Computed values

NiCoO2(OH)2 in P1
functional: r2SCAN+U+rVV10
V/N: 7.8 Å3/atom

Ca2FeTaO6 in R3
functional: r2SCAN+U
decomposition energy (negative if stable): 21 meV/atom

Tm2CuSb4 in P-4m2
functional: DFT-r2SCAN
V/N: 24.5 Å3/atom

anti-CdCl2-type Cs2O in R-3m
functional: DFT-r2SCAN
formation energy: -1.11 eV per atom
experimental value: formation enthalpy -82.7 kcal/mol (298 K)